Calculated properties

According to DFT (r2SCAN), YAu2Al (P6_3/mmc) has an abs. cross section per particle volume (small sphere in water, 400–700 nm) of 21 μm²/μm³ and an abs. cross section per particle volume (small sphere in water, 700–1350 nm) of 6.7 μm²/μm³. According to r2SCAN+rVV10, Sr3Sb (Pnma) has a N(E_F) of 0.33 per eV per atom. At the DFT (r2SCAN) level, Sr3InGaSn2 (Imm2) shows a N(E_F) of 0.28 per eV per atom. At the DFT (r2SCAN) level, Th3Tl5 (Cmcm) shows a bandgap calculated with spin–orbit coupling (SOC) of 0.00 eV. According to r2SCAN + spin-orbit coupling, wadeite-type Rb2TiSi3O9 has a r2SCAN band gap with spin-orbit coupling of 3.77 eV. At the DFT (r2SCAN) level, Fe4Pt5Ag (P4/mmm) shows a μ_0M of 1.18 T and a spin polarisation at the Fermi level of -53 %. At the DFT (r2SCAN) level, LaRhO3 (Pnma) shows an energy above the convex hull of 0.0 meV atom⁻¹, a cohesive energy (E_coh) of 5.97 eV atom⁻¹ and a ρ of 7.68 g/cm3. Measurements on it find a density of 7.866 g/cm³ (perovskite, from unit-cell volume). At the DFT (r2SCAN) level, Mn2RhS4 (Imma) shows a heat of formation of -0.85 eV atom⁻¹. According to DFT (r2SCAN), La4AgIn (P4/mmm) has an In 5s electron count per atom (filled states) of 1.2, a DOS-weighted average of E − E_F over occupied In 5s states of -5.34 eV, an In 5p electron count per atom (filled states) of 1.9 and a DOS-weighted average of E − E_F over occupied In 5p states of -1.43 eV. According to DFT (r2SCAN), BaPd2As2 (P21/m) has an ε_2 at 0.5 eV excluding the intraband (Drude) term of 51, an ε_2 at 0.75 eV excluding the intraband (Drude) term of 37, an ε_2 at 1 eV excluding the intraband (Drude) term of 30, an ε_2 at 1.25 eV excluding the intraband (Drude) term of 23, an ε_2 at 1.5 eV excluding the intraband (Drude) term of 13 and an ε_2 at 2 eV excluding the intraband (Drude) term of 7.4. According to DFT (r2SCAN), RaTcF6 (R-3m) has a separation of the two highest valence bands in the VBM spin channel of 0.09 eV. According to r2SCAN+rVV10, C14H26N4 (P-1) has a rate of change of the band gap with pressure of -61.2 meV/GPa, a theoretical ∂E_g/∂(ln V) of 0.69 eV, a theoretical volume deformation potential of the minimum direct band gap of 0.51 eV and a bulk modulus −V(∂P/∂V) of 11.3 GPa.